Compound  Symmetry  System  Method  Remark  Result  lab value
In3SbSe2  Immm  0.5 GPa  r²SCAN+rVV10  -  average volume per atom 25.5 Å³ per atom  -
Zn2SnSiO6  R3  (11-20) in-plane biaxial strain of +3.6%  r²SCAN+rVV10  -  computed minimum vertical band gap 2.329 eV  -
CaTaNO2  P4mm  -  HSE06  doubtful: two programs disagree under PBEsol  computed bandgap 3.38 eV  CaTaNO2 (perovskite, Pnma): band gap = 2.4 eV
YCd2AsO6  R3  -  PBEsol  -  formation enthalpy -1.83 eV/atom  -